ordered HgTe0.2Se0.8 (No. 156) by r2SCAN+rVV10 -> shear modulus 12 GPa, Young's modulus 32.9 GPa